Computed values

1. Fe2NiTi3 [No. 123]: r²SCAN ε_2^inter(3 eV) 21, ε_2^inter(5 eV) 12
2. B2Ca2MnO6 [No. 2]: r2SCAN+U net magnetization 0.0 μ_B/atom
3. BCs2H4 [No. 11]: r2SCAN+rVV10 average QTAIM atomic volume of Cs 62.4 Å3, average QTAIM atomic volume of B 4.3 Å3, average QTAIM atomic volume of H 12.9 Å3
4. In2NbTi3 [No. 164]: r²SCAN average imaginary part of the interband relative permittivity (800–2500 nm) 36
5. Ge10Ir4Tb5 [No. 127]: r²SCAN average Tb Bader charge 1.61 e, average Ir Bader charge -1.32 e, average Ge Bader charge -0.28 e
6. Mn4MoTi [No. 216]: r²SCAN net magnetization 0.0 μ_B/atom
7. Bi2OSe2 [Cmc21]: r2SCAN+rVV10 c-axis hole effective mass 0.65 mₑ, m_h* along a 0.65 mₑ, effective mass of holes in the b direction 0.70 mₑ
8. BiAlGeO5 [C2/c]: r2SCAN shifted to the HSE06 gap+SOC direct absorption onset at α = 1 μm⁻¹ 3.73 eV, computed E_onset − E_g 0.42 eV, direct absorption onset at α = 10 μm⁻¹ 4.15 eV, direct-transition absorption coefficient α(589 nm) 0.00 per μm, ideal solar cell efficiency for a 0.5 μm thick absorber with direct absorption only 0.7 %
9. CsIrO6Te [No. 74]: HSE computed E_g^dir 1.36 eV
10. ordered SeI0.5Br0.5 [No. 15]: r2SCAN+rVV10 average QTAIM atomic volume of Se 29.5 Å3, average QTAIM atomic volume of I 45.1 Å3, average QTAIM atomic volume of Br 36.7 Å3
11. C6H5IO [No. 19]: r2SCAN+SOC VB spin splitting 17 meV, linear-in-k valence-band spin-splitting parameter 0.15 eV Å, conduction-band spin splitting 21 meV, linear spin-splitting coefficient of the conduction band 0.12 eV Å
12. CsHgNdSe3 [No. 63]: r2SCAN+rVV10 (remark: 4f levels left out) computed E_g 1.7 eV